[DFT (PBEsol)] rhombohedral Cd5STe4 [R3m], -0.8% [11-20] uniaxial strain (remark: doubtful: the gap is so narrow that the bands may be inverted): CBM effective mass = 0.05 m_e
[TPSS] triclinic Zr2HfTiO8 [P1], +1% (100) biaxial strain: volume per atom = 11 Å³/atom
[MACE-MPA-0 (machine-learned potential)] hexagonal YGa2 [P6/mmm]: Voigt–Reuss–Hill shear modulus = 52.63 GPa, E_Hill = 127.5 GPa, c11 = 175.5 GPa, c12 = 39.59 GPa, c13 = 48.37 GPa, c33 = 80.34 GPa
[DFT (r2SCAN)] NbTaRuCo5 [Pmm2], at 5 GPa: volume per atom = 12 Å³/atom
[DFT (PBEsol)] orthorhombic MnFePtPd [Pmmm], at 5 gigapascals: distance from Fe to its farthest first-shell neighbor = 2.690 Å, ΔV/V = -2.412 %
[rSCAN] orthorhombic In7N2P3As2 [Imm2]: volume per atom = 23 Å³/atom
[PET-OMAD-S+D3(BJ) (machine-learned potential)] monoclinic AlIn3N4 [Cm], -2.25% (010) biaxial strain: strain-induced change in total energy = 11.00 meV atom⁻¹, average of the two in-plane principal stresses (tension taken as positive) = -5.491 GPa
[DFT (PBEsol)] tetragonal TiV [I41/amd], in the unit cell of TiNb: mean NN distance = 2.803 Å, average distance from the V site to its 8 nearest neighbors = 2.803 Å
[DFT (LDA)] BaNa2S2 [P-3m1]: formation enthalpy = -1.7 eV atom⁻¹
[DFT (PBE)] monoclinic Ba2SrTi3O9 [Pm]: cell parameter a = 4.065 Å, b = 3.967 Å, lattice parameter c = 12.21 Å, mass density = 5.479 g/cm³, mean NN distance = 2.062 Å, conventional unit-cell parameter β = 90.45 deg
[DFT (PBEsol)] CuBr (copper(I) bromide), 2D sheet: cell parameter a = 3.853 Å, mean NN distance = 2.442 Å, z_max − z_min of the atomic positions = 3.566 Å
[r²SCAN+SOC] trigonal In2Al4As4BiP [P3m1], at 6 gigapascals: calculated E_gap = 0.0 eV
[DFT (PBEsol)] trigonal PbCdS2 [P3m1], in the unit cell of PbCdSe2: CBM effective mass = 0.32 m_e
[DFT (PBEsol)] hexagonal Ti12In2TlSn [P-6m2], +1.5% [0001] uniaxial strain: near-Fermi-level density of states (DOS, window half-width ≈ 0.4 eV) = 1.216 states/eV per atom, strain-induced change in total energy = 2.385 meV atom⁻¹, uniaxial stress (tension positive) = 2.847 GPa
[SevenNet-0 (machine-learned potential)] cubic CoNi3Si8 [Pm-3m]: volume per atom = 13 Å³/atom
[DFT (PBE)] Pt4Tl2Bi3Br3, sheet, on the lattice of Pt4Tl2Bi3I3 (remark: doubtful): VBM depth below vacuum = 4.9 eV
[MACE-MPA-0 (machine-learned potential)] orthorhombic Ag3Cu2NiSn2 [Pmm2], -1.5% (001) biaxial strain: volume per atom = 17 Å³/atom
[DFT (PBEsol)] tetragonal Pb2GaNbO6 [P4/mmm]: mass density = 8.930 g/cm³, mean NN distance = 2.109 Å, cell parameter a = 3.971 Å, lattice parameter c = 7.935 Å, average distance from the Ga site to its 6 nearest neighbors = 1.991 Å
[DFT (PBE)] rhombohedral Ge3Si5C5Sn3 [R3m]: formation enthalpy = 0.5 eV atom⁻¹
[DFT (PBE)] MgSiN2 [R3m]: lowest q = 0 optical phonon frequency ν_opt (minus sign if imaginary) = 203.7 cm⁻¹
[DFT (PBE)] YPtBi [F-43m], +2% uniaxial strain along [111]: strain-induced change in total energy = 3.115 meV atom⁻¹, uniaxial stress (tension positive) = 2.031 GPa
[DFT (PBEsol)] KLiO [I4/mmm]: volume per atom = 19 Å³/atom
[DFT (PBE)] monoclinic InAg7O4 [C2/m]: volume per atom = 19 Å³/atom
[DFT (LDA)] AgAlTe2 [I-42d]: lowest q = 0 optical phonon frequency ν_opt (minus sign if imaginary) = 34.47 cm⁻¹